DFT results

MoSi2C3 (P3m1), neutral carbon-site vacancy (VC) (site 2 of 6), 48-atom supercell
functional: GGA-PBE
mean radial displacement of the defect's first coordination shell (positive outward): 0.080 Å
maximum host-atom displacement: 0.124 Å

TiVW2O10 (Pmm2)
functional: r²SCAN
computed band gap: 0.00 eV